Computed values

ZrAgGa2 [P4/mmm], at 4.5 GPa; HSE06 (remark: without LO-TO splitting); highest zone-center phonon frequency: 236 cm⁻¹
rhombohedral Hg2Zn3S3Te2 [R3m, no. 160]; r²SCAN (remark: without LO-TO splitting); highest zone-center phonon frequency: 322 cm⁻¹